DFT results

SevenNet-l3i5+D3(BJ) (machine-learned potential) run on Ba2CaB2Se6 (#12) finished: formation energy per atom = -1.2 eV/atom
GGA-PBEsol run on InAl3O6 (R-3) (remark: doubtful) finished: κ_L along the c axis at 300 K = 8.125 W/mK
DFT-LDA run on MgSc2SnO6 (R3) (remark: doubtful) finished: harmonic average of the effective mass of holes over crystal directions = 5.749 m_e
MN15 run on GaAlPSb (#115), P = 6 GPa finished: computed direct gap E_g,dir = 2.248 eV
PET-MAD-S 1.6 (machine-learned potential) run on InGa2AlSb4 (#25) finished: K_0 = 47 GPa
PET-OMat-S (machine-learned potential) run on La4Hg3Zn (P4/mmm), at 8 GPa finished: lowest q = 0 optical phonon frequency ν_opt (minus sign if imaginary) = 44.99 cm^-1
GW (G0W0 from r2SCAN) run on Cs2Rb2AuI2Br (Cmmm) finished: computed energy gap = 5.5 eV
PBEsol+DMFT run on Ti3Pt2NiGa3 (#189) finished: long-time d-shell moment in the paramagnet (maximum over sites) = 0.262 μB, instantaneous d-shell moment (maximum over sites) = 1.619 μB, mass enhancement m*/m = 1.313
GGA-PBEsol run on Be2HgSSe2 (#36) finished: static k value = 11
HISS run on MnAl2Te4 (#121), +2.25% [001]/[110] shear strain finished: magnetic moment = 0.0 μB/atom
r2SCAN+rVV10 run on PdNi2InSb (#156), P = 10 GPa finished: computed energy gap = 0.0 eV
r²SCAN run on SnSi2 (#74), P = 0.5 GPa finished: N(E) within ~0.2 eV of E_F = 0.079 states/eV per atom